Computed values

bare Ru(0001), bis(cyclopentadienyl)nickel adsorbed on a full inhibitor layer of (dimethylamino)trimethylsilane (bound by SiMe3(NMe2) → SiC5H14N* + ½ H2; 1.9 per nm²), 1.57 nm² cell, gas at 10 Pa / transition-state theory on optB88-vdW//r2SCAN+rVV10 (remark: not checked against measurements; with estimated vibrations) / log10 of the equilibrium fractional coverage by the intact molecule, ignoring reactions (250 °C): -7.6
amorphous HfO2 with 6.7 OH per nm², trichloro(cyclopentadienyl)hafnium adsorbed on a full inhibitor layer of butanethiol (bound by BuSH + OH* → C4H9S* + H2O; 3.3 per nm²), less one molecule per cell,, 1.19 nm² cell, gas at 10 Pa / transition-state theory on rev-vdW-DF2//r2SCAN+rVV10 (remark: not checked against measurements; one patch of a glass that a learned potential made; with estimated vibrations) / log10 of the equilibrium fractional coverage by the intact molecule, ignoring reactions (250 °C): -1.7